First-principles data

cassiterite (stannic oxide), Be_Sn, defect charge -2, Be relaxes away from the ideal site by HSE06 => minimum principal value of the onsite force-constant tensor Φii of the beryllium atom 4.6 eV/Å², on-site IFC of Be (intermediate axis) 14.9 eV/Å², on-site IFC of Be (stiffest axis) 15.0 eV/Å²